When the reaction Mo(NMe2)4 → Mo(NMe2)3* + NMe2* (Mo(NMe2)4 = tetrakis(dimethylamido)molybdenum) on amorphous HfO₂ surface bearing 6.7 OH groups per nm² (1.19 nm² periodic slab model) is calculated with optB88-vdW//r2SCAN+rVV10 (remark: r2SCAN+rVV10 missed its lab check on barriers; a lower path may exist; a spin crossing wasn't calculated; a structure isn't fully relaxed; crowded by its periodic images; one patch of a glass that a learned potential made; other bonds change too; the path was followed in a higher electronic state), the activation barrier from the adsorbed state is 1.27 eV and the ETS relative to the separated reactants is -0.10 eV.
We ran r2SCAN+rVV10 on the reaction [C8H17S]* + Mo(CO)6 → [C8H17S]Mo(CO)5* + CO at a full inhibitor layer of 1-octanethiol (bound by OctSH → C8H17S* + ½ H2; 5.6 per nm²), less one molecule per cell, on clean TiN (100) facet (1.78 nm² periodic slab model) (remark: not checked against measurements; from a constrained structure, not a true saddle; its electronic state is in doubt; the reference layer relaxed to a lower form) and found that its activation barrier from the adsorbed state is 3.10 eV.
We ran HSE06-D3(BJ)//r2SCAN+rVV10 on the reaction O-H* + Mo(PhEt)2 → O-Mo(PhEt)(PhEt·H)* (Mo(PhEt)2 = bis(ethylbenzene)molybdenum) on dried amorphous SiO2, with strained, exposed Si and 1.4 free OH per nm² (1.45 nm² cell) (remark: r2SCAN+rVV10 missed its lab check on barriers; a lower path may exist; one patch of a glass that a learned potential made; the slab has a lower form) and found that its activation barrier from the adsorbed state is 1.70 eV and its ETS relative to the separated reactants is 0.57 eV.
When the reaction C6H17N2Si* → CH2* + C5H15N2Si* at a full inhibitor layer of bis(dimethylamino)dimethylsilane (bound by SiMe2(NMe2)2 → SiC6H17N2* + ½ H2; 1.9 per nm²) on clean ruthenium (0001) surface (1.57 nm² periodic slab model) is calculated with r2SCAN+rVV10 (remark: this method missed its lab check on layers' densities and losses), the energy barrier to reaction is 0.22 eV.